First-principles data

RuF3(ads) on RuAl(100) (Al-term., 5.6 CH3/nm² preadsorbed), 1.07 nm² of surface per periodic cell by rev-vdW-DF2 (remark: the layer rearranges into a higher form than its reference, and a lower one may exist) => minimum bond length from adsorbed-species ruthenium to surface aluminum 2.45 angstrom, shortest Ru-Ru bond length at the adsorbate/surface interface 3.01 angstrom, minimum bond length from adsorbed-species fluorine to surface aluminum 1.75 angstrom, length of the longest Ru-F bond within the adsorbed species 2.21 angstrom